Calculated properties

| compound | system | functional | smallest bond length r(Al–N) at the defect centre [angstrom] | net μ$_{spin}$ [Bohr magnetons] |
|---|---|---|---|---|
| GaN | V$_{\mathrm{Ga}}$–Al$_{\mathrm{Ga}}$ center, C1-symmetric defect with net charge -3 | r²SCAN | 1.795 | 0 |